DFT results

We ran r2SCAN meta-GGA on Ba₂KPO (P4/mmm, no. 123) and found that its average electron effective mass is 0.25 m0.